According to optB88-vdW//rev-vdW-DF2, the H-transfer step from adsorbed MoHOCl2 to the Mo(110) surface, MoHOCl2* → MoOCl2* + H* (remark: this method puts whole depositions too far uphill; a pose with a barely broken bond is lower) has a reaction energy (each species adsorbed separately) of -0.16 eV.